Task: estimate the GGA-PBE result for Mg4Te3Se (space group P-43m).
Answer: atomic volume 32.4 A^3/atom

Task: estimate the PBE+U result for CoGeVO4 (space group Pnma, no. 62).
Answer: lattice constant a 10.74 Å, b-axis length 6.160 Å and lattice parameter c 5.011 Å